DFT results

tetragonal Be₄SiP₂Se₃ (space group No. 119), temperature: 300 by Boltzmann equation in PET-MAD, on a structure that the potential relaxed and DFT didn't -> mean lattice thermal conductivity at 300 K by the Boltzmann equation in a learned potential 59.68 W/(m K), lattice thermal conductivity in its best direction at 300 K by the Boltzmann equation in a learned potential 72.06 W/(m K), lattice thermal conductivity in its worst direction at 300 K by the Boltzmann equation in a learned potential 34.94 W/(m K), ratio of the best direction's lattice thermal conductivity to the worst's at 300 K by the Boltzmann equation in a learned potential 2.06, mean lattice thermal conductivity with one isotope of each element at 300 K by the Boltzmann equation in a learned potential 82.28 W/(m K), mean width of the phonons, as a share of their frequency, at 300 K by the Boltzmann equation in a learned potential 0.22 %
tetragonal sodium barium cobalt oxide Na₂BaCoO₄ (space group No. 121), temperature: 300 by Boltzmann equation in PET-OMat, on a structure that the potential relaxed and DFT didn't -> mean lattice thermal conductivity at 300 K by the Boltzmann equation in a learned potential 1.46 W/(m K), lattice thermal conductivity in its best direction at 300 K by the Boltzmann equation in a learned potential 1.64 W/(m K), lattice thermal conductivity in its worst direction at 300 K by the Boltzmann equation in a learned potential 1.10 W/(m K), ratio of the best direction's lattice thermal conductivity to the worst's at 300 K by the Boltzmann equation in a learned potential 1.49, mean lattice thermal conductivity with one isotope of each element at 300 K by the Boltzmann equation in a learned potential 1.46 W/(m K), mean width of the phonons, as a share of their frequency, at 300 K by the Boltzmann equation in a learned potential 6.50 %
orthorhombic TlBaPO₄ (space group No. 62), temperature: 300 by Boltzmann equation in PET-MAD, on a structure that the potential relaxed and DFT didn't -> mean lattice thermal conductivity at 300 K by the Boltzmann equation in a learned potential 0.75 W/(m K), lattice thermal conductivity in its best direction at 300 K by the Boltzmann equation in a learned potential 0.92 W/(m K), lattice thermal conductivity in its worst direction at 300 K by the Boltzmann equation in a learned potential 0.57 W/(m K), ratio of the best direction's lattice thermal conductivity to the worst's at 300 K by the Boltzmann equation in a learned potential 1.59, mean lattice thermal conductivity with one isotope of each element at 300 K by the Boltzmann equation in a learned potential 0.75 W/(m K), mean width of the phonons, as a share of their frequency, at 300 K by the Boltzmann equation in a learned potential 5.60 %
triclinic FeOs₂GaAlSi₃ (space group No. 2), temperature: 300 by Boltzmann equation in PET-MAD, on a structure that the potential relaxed and DFT didn't -> mean lattice thermal conductivity at 300 K by the Boltzmann equation in a learned potential 5.37 W/(m K), lattice thermal conductivity in its best direction at 300 K by the Boltzmann equation in a learned potential 5.78 W/(m K), lattice thermal conductivity in its worst direction at 300 K by the Boltzmann equation in a learned potential 5.00 W/(m K), ratio of the best direction's lattice thermal conductivity to the worst's at 300 K by the Boltzmann equation in a learned potential 1.16, mean lattice thermal conductivity with one isotope of each element at 300 K by the Boltzmann equation in a learned potential 5.40 W/(m K), mean width of the phonons, as a share of their frequency, at 300 K by the Boltzmann equation in a learned potential 1.12 %
K10Ni4CoO10 (space group I4/m), temperature: 300 by Boltzmann equation in PET-OMat, on a structure that the potential relaxed and DFT didn't -> mean lattice thermal conductivity at 300 K by the Boltzmann equation in a learned potential 1.82 W/(m K), lattice thermal conductivity in its best direction at 300 K by the Boltzmann equation in a learned potential 2.35 W/(m K), lattice thermal conductivity in its worst direction at 300 K by the Boltzmann equation in a learned potential 1.55 W/(m K), ratio of the best direction's lattice thermal conductivity to the worst's at 300 K by the Boltzmann equation in a learned potential 1.51, mean lattice thermal conductivity with one isotope of each element at 300 K by the Boltzmann equation in a learned potential 1.82 W/(m K), mean width of the phonons, as a share of their frequency, at 300 K by the Boltzmann equation in a learned potential 6.32 %
tetragonal lithium zinc titanium oxide Li₂ZnTiO₄ (space group No. 121), temperature: 300 by Boltzmann equation in PET-MAD, on a structure that the potential relaxed and DFT didn't -> mean lattice thermal conductivity at 300 K by the Boltzmann equation in a learned potential 16.72 W/(m K), lattice thermal conductivity in its best direction at 300 K by the Boltzmann equation in a learned potential 19.96 W/(m K), lattice thermal conductivity in its worst direction at 300 K by the Boltzmann equation in a learned potential 10.25 W/(m K), ratio of the best direction's lattice thermal conductivity to the worst's at 300 K by the Boltzmann equation in a learned potential 1.95, mean lattice thermal conductivity with one isotope of each element at 300 K by the Boltzmann equation in a learned potential 17.68 W/(m K), mean width of the phonons, as a share of their frequency, at 300 K by the Boltzmann equation in a learned potential 1.05 %
tetragonal Na₃Mg₅V₂O₇F₃ (space group No. 123), temperature: 300 by Boltzmann equation in PET-OMat, on a structure that the potential relaxed and DFT didn't -> mean lattice thermal conductivity at 300 K by the Boltzmann equation in a learned potential 7.42 W/(m K), lattice thermal conductivity in its best direction at 300 K by the Boltzmann equation in a learned potential 9.49 W/(m K), lattice thermal conductivity in its worst direction at 300 K by the Boltzmann equation in a learned potential 3.29 W/(m K), ratio of the best direction's lattice thermal conductivity to the worst's at 300 K by the Boltzmann equation in a learned potential 2.88, mean lattice thermal conductivity with one isotope of each element at 300 K by the Boltzmann equation in a learned potential 7.51 W/(m K), mean width of the phonons, as a share of their frequency, at 300 K by the Boltzmann equation in a learned potential 3.67 %
rhombohedral indium molybdenum oxide In₆MoO₁₂ (space group No. 148), temperature: 300 by Boltzmann equation in PET-MAD, on a structure that the potential relaxed and DFT didn't -> mean lattice thermal conductivity at 300 K by the Boltzmann equation in a learned potential 1.89 W/(m K), lattice thermal conductivity in its best direction at 300 K by the Boltzmann equation in a learned potential 2.37 W/(m K), lattice thermal conductivity in its worst direction at 300 K by the Boltzmann equation in a learned potential 1.65 W/(m K), ratio of the best direction's lattice thermal conductivity to the worst's at 300 K by the Boltzmann equation in a learned potential 1.44, mean lattice thermal conductivity with one isotope of each element at 300 K by the Boltzmann equation in a learned potential 1.89 W/(m K), mean width of the phonons, as a share of their frequency, at 300 K by the Boltzmann equation in a learned potential 6.90 %